We ran r2SCAN on PbSc4Te7 (space group P-3m1) and found that its m_e* is 0.78 mₑ.
When Al2BN4Sc (space group P3m1) is calculated with MACE-MPA-0 (machine-learned potential), the average volume per atom is 10 Å3/atom.